Calculations on an F atom (bonded to Ta; F-Ta 1.84 Å) of intact adsorbed TaF5 on Si(111), with one H on each top Si atom (coverage 0.87 per nm²) with r2SCAN+rVV10 yield a height above the topmost non-hydrogen atom of the adsorbate-free surface of 5.3 Å.
With rev-vdW-DF2, we obtain for the reaction TiCpCl3* → Ti(cyclo[CCHCHCHCH])Cl3* + H* on Si/Ti-terminated C54-TiSi2(131) (axes a < b < c) (remark: the barrier may be too low, as DFT didn't follow the whole path; a much lower path may exist; it probably has a faster way to split) a C-H bond length in the transition state (breaking bond) of 1.27 Å, a TS imaginary mode frequency with a frozen slab (absolute value) of 43 1/cm, a net charge on the adsorbate at the saddle point (Bader partitioning) of -1.27 e and a ΔZPE‡ (forward) of -0.11 eV.
With optB88-vdW//rev-vdW-DF2, we obtain for the reaction Rh(acac)(CO)2* → Rh(acac)(CO)* + CO* on Rh(211) precovered with 1.7 acac per nm² (1.78 nm² cell, acac: acetylacetonate) (remark: the same calculation in rev-vdW-DF2 missed its lab check on clean surfaces' barriers; it binds differently on the clean surface) a change in transition-state energy from the clean surface, with both energies relative to the gas of 1.26 eV.
With HISS, we obtain for Se on O's site in monoclinic ZrO2 in P21/c (on the O site with 4 Zr neighbours at a mean 2.21 Å, net spin 0 μB at charge +6 and 1 μB at charge +5, in a metastable form at charge +6) (remark: it has rearranged away from the named sites; one charge is never the lowest (negative U); an unsure charge correction; the host also self-traps holes; such values missed their lab check) an E_abs for hole photoemission to the valence band from q = +6 (vertical) of 4.74 eV.
Calculations on a missing As atom near the Al₂O₃/In₀.₅Ga₀.₅As(001) interface, As-terminated on the In₀.₅Ga₀.₅As side (interface 1 (Al₂O₃ on the upper As-terminated (001) face of In₀.₅Ga₀.₅As), 9.7 Å into In₀.₅Ga₀.₅As, bonded to 2 Ga + 2 In) with hybrid DFT (HSE06) (remark: one site in one model; the defect moves or rebonds away from this site) yield a total spin moment in charge state -3 of 0.00 Bohr magnetons and a shortest distance between neighbouring atoms across the vacancy, Ga-In, charge state -3 of 2.68 Å.
Calculations on the reaction Ni(iPr-dad)2* → Ni(iPr-dad)* + iPr-dad* on Ni/Si-terminated NiSi(111) precovered with 2.6 Si per nm² (1.54 nm² cell, iPr-dad: 1,4-diisopropyl-1,4-diazabutadiene) with rev-vdW-DF2 (remark: the saddle has no imaginary mode on a rigid slab; the surface itself rearranges; DFT didn't follow the whole path) yield a Ni-C bond length in the transition state (breaking bond) of 2.17 Å, a net charge on the adsorbate at the saddle point (Bader partitioning) of -0.99 e and a ΔZPE‡ (forward) of -0.04 eV.
Calculations on La on Zr's site next to Ti on Hf's site in HfZrO4 in Pc (polar orthorhombic phase, Hf and Zr in alternate (001) planes, charge -2, spin 1/2, about C1 symmetry, nucleus: Zr with 7 O at 2.05 to 2.26 Å, 3.47 Å from the atom with the most spin) with hybrid DFT (HSE06) (remark: hardly checked against measurements for such a metal; the isotropic part is numerically unsure by about 3 MHz; the isotropic part lacks core polarization) yield an A(⁹¹Zr) principal value (smallest in magnitude) of -2.35 MHz, an A(⁹¹Zr) principal value (middle in magnitude) of -2.64 MHz and an A(⁹¹Zr) principal value (largest in magnitude) of -3.20 MHz.
With r2SCAN ΔSCF, we obtain for Be on C's site next to Si on C's site in C in Fd-3m (charge 0, atom: C with 3 C at 1.52 to 1.54 Å and 1 Si at 1.80 Å, 1.8 Å from the defect) (remark: such values missed their lab check; one k-point can split like atoms by about 0.3 eV) a C 1s core-level binding energy shift from the defect-free crystal of -1.37 eV, a C 1s initial-state CLS vs. defect-free bulk of -1.36 eV and a final-state contribution to the C 1s core-level shift relative to the perfect crystal of -0.01 eV.